First-principles data

Compound; Case; Functional; Remark; Result
platinum cluster (n = 6) on a bare TiN(111) substrate with an titanium-terminated surface; best structure from the search, no reaction with the substrate; DFT-PBEsol; "the same calculation in r2SCAN+rVV10 missed its lab check; includes a change of the slab's own moment; a larger cell may hold a lower, longer shape; the slab's magnetism may be an artefact"; "E_b = [n E_adatom/slab − E_cluster/slab − (n − 1) E_slab]/n 0.15 eV; energy to remove one atom from the cluster as an isolated adatom 0.22 eV"
tungsten cluster (n = 6) on a monolayer WSe2 support; best structure from the search, no reaction with the substrate; rev-vdW-DF2; "the same calculation in r2SCAN+rVV10 missed its lab check; rests on an intact structure that is metastable against reacting with the surface"; "E_b = [n E_adatom/slab − E_cluster/slab − (n − 1) E_slab]/n 4.13 eV; energy to remove one atom from the cluster as an isolated adatom 5.53 eV; binding energy relative to separate adsorbed clusters of 4 and 2 atoms (positive if bound) 6.44 eV"
a 2-atom Mo cluster on bare InP(110); lowest form found, including any reaction with the surface; r2SCAN+rVV10; "this method missed its lab check; an atom lies within the surface; it reacts with the surface, and a lower structure may well be missing"; "E_b = [n E_adatom/slab − E_cluster/slab − (n − 1) E_slab]/n 0.50 eV; energy per atom relative to the bulk metal 2.04 eV; E_b/n relative to isolated gas-phase atoms (positive = bound) 3.95 eV"
Ru_3/SiO2(101) (α-cristobalite, 4.9 Si-H nm⁻²); lowest energy found, reactions with the surface allowed; rev-vdW-DF2; "the same calculation in r2SCAN+rVV10 missed its lab check; it reacts with the surface, and a lower structure may well be missing"; "E_b = [n E_adatom/slab − E_cluster/slab − (n − 1) E_slab]/n 2.03 eV; energy per atom relative to the bulk metal 2.86 eV; E_b/n relative to isolated gas-phase atoms (positive = bound) 4.30 eV"
Ir_2 adsorbed on 4H-SiC(0001) precovered with 1 ML of H (one atop each topmost Si); lowest energy found, reactions with the surface allowed; rev-vdW-DF2; "the same calculation in r2SCAN+rVV10 missed its lab check; it reacts with the surface, and a lower structure may well be missing"; "E_b = [n E_adatom/slab − E_cluster/slab − (n − 1) E_slab]/n 0.63 eV; energy per atom relative to the bulk metal 2.20 eV; E_b/n relative to isolated gas-phase atoms (positive = bound) 5.51 eV"
cluster of 6 Ni atoms on Al(111); best structure from the search, no reaction with the substrate; r2SCAN+rVV10; "this method missed its lab check; a larger cell may hold a lower, longer shape; rests on an intact structure that is metastable against reacting with the surface"; "E_b = [n E_adatom/slab − E_cluster/slab − (n − 1) E_slab]/n 0.53 eV; energy to remove one atom from the cluster as an isolated adatom 0.60 eV; energy per atom relative to the bulk metal 0.46 eV; E_b/n relative to isolated gas-phase atoms (positive = bound) 4.39 eV; binding energy relative to separate adsorbed clusters of 4 and 2 atoms (positive if bound) 1.04 eV; binding energy relative to separate adsorbed clusters of 3 and 3 atoms (positive if bound) 0.73 eV"
ruthenium cluster (n = 6) on a monolayer WS2 support; best structure from the search, no reaction with the substrate; rev-vdW-DF2; "the same calculation in r2SCAN+rVV10 missed its lab check; its magnetic state differs between methods"; "E_b = [n E_adatom/slab − E_cluster/slab − (n − 1) E_slab]/n 1.61 eV; energy to remove one atom from the cluster as an isolated adatom 2.22 eV; energy per atom relative to the bulk metal 2.68 eV; E_b/n relative to isolated gas-phase atoms (positive = bound) 4.48 eV; binding energy relative to separate adsorbed clusters of 3 and 3 atoms (positive if bound) 3.43 eV"
cluster of 3 W atoms on Rh(111); best structure from the search, no reaction with the substrate; r2SCAN+rVV10; "this method missed its lab check; the slab's magnetism may be an artefact"; "E_b = [n E_adatom/slab − E_cluster/slab − (n − 1) E_slab]/n 0.28 eV; energy to remove one atom from the cluster as an isolated adatom 1.02 eV; energy per atom relative to the bulk metal 1.70 eV; E_b/n relative to isolated gas-phase atoms (positive = bound) 6.65 eV"
5-atom magnesium nucleus on the clean α-Al2O3(0001) surface; best structure from the search, no reaction with the substrate; rev-vdW-DF2; the same calculation in r2SCAN+rVV10 missed its lab check; "E_b = [n E_adatom/slab − E_cluster/slab − (n − 1) E_slab]/n 0.29 eV; energy to remove one atom from the cluster as an isolated adatom 0.67 eV; energy per atom relative to the bulk metal -0.16 eV; E_b/n relative to isolated gas-phase atoms (positive = bound) 1.53 eV; binding energy relative to separate adsorbed clusters of 3 and 2 atoms (positive if bound) 0.74 eV"
cluster of 5 Ta atoms on the bare MgO(100) surface; best structure from the search, no reaction with the substrate; r2SCAN+rVV10; this method missed its lab check; "E_b = [n E_adatom/slab − E_cluster/slab − (n − 1) E_slab]/n 3.40 eV; energy to remove one atom from the cluster as an isolated adatom 4.64 eV; energy per atom relative to the bulk metal 2.96 eV; E_b/n relative to isolated gas-phase atoms (positive = bound) 5.34 eV; binding energy relative to separate adsorbed clusters of 3 and 2 atoms (positive if bound) 5.99 eV"
cluster of 3 Al atoms on Ta(110); best structure from the search, no reaction with the substrate; RPBE; the same calculation in r2SCAN+rVV10 missed its lab check; "E_b = [n E_adatom/slab − E_cluster/slab − (n − 1) E_slab]/n 0.23 eV; energy to remove one atom from the cluster as an isolated adatom 0.37 eV; energy per atom relative to the bulk metal -0.37 eV; E_b/n relative to isolated gas-phase atoms (positive = bound) 3.53 eV"
manganese cluster (n = 4) on a monolayer MoS2 support; best structure from the search, no reaction with the substrate; HSE06+D3(BJ)//r2SCAN+rVV10; "the same calculation in r2SCAN+rVV10 missed its lab check; rests on an intact structure that is metastable against reacting with the surface; its magnetic state differs between methods"; "E_b = [n E_adatom/slab − E_cluster/slab − (n − 1) E_slab]/n 0.52 eV; E_b/n relative to isolated gas-phase atoms (positive = bound) 1.45 eV; binding energy relative to separate adsorbed clusters of 2 and 2 atoms (positive if bound) 1.45 eV"